First-principles data

[DFT-r2SCAN] SrCuMn2Se4 [Cmcm]: shortest Cu–Se bond length = 2.36 angstrom, shortest Mn–Se bond length = 2.67 angstrom, shortest Sr–Se bond length = 3.04 angstrom
[DFT-r2SCAN] BaRh4Ge6 [I-42m]: shortest Rh–Ge bond length = 2.41 angstrom, shortest Ba–Rh bond length = 3.23 angstrom
[r2SCAN+U] RbInNpCl6 [P4_2nm]: shortest Np–Cl bond length = 2.62 angstrom, shortest In–Cl bond length = 3.10 angstrom, shortest Rb–Cl bond length = 3.24 angstrom
[r2SCAN+rVV10] Sr3PbBr6Cl2 [C2/m]: shortest Sr–Cl bond length = 2.91 angstrom, shortest Pb–Br bond length = 3.01 angstrom